tetragonal TlCuS (P4/nmm, No. 129) by SCAN+rVV10 -> calculated bandgap 0.22 eV
GaVO4 (Cmcm) by TASK -> calculated bandgap 3.86 eV
monoclinic AlGa3P3As (Pm, No. 6) by MN12-SX -> calculated bandgap 1.92 eV
monoclinic Ag2CrInO4 (C2/m, No. 12) by HISS (remark: not the ground state) -> calculated bandgap 3.07 eV
SrCuN (P42/mmc) by HLE17 -> calculated bandgap 0.46 eV
Fe2ZnGaAl2 (Amm2) by hybrid DFT (HSE06) -> calculated bandgap 0.00 eV
orthorhombic Mn2Co3Al (Cmmm, No. 65), (100) biaxial strain, ε = +0.75% by hybrid DFT (HSE06) -> calculated bandgap 0.00 eV
AgSi2P3 (Imm2) by hybrid DFT (HSE06) -> calculated bandgap 0.38 eV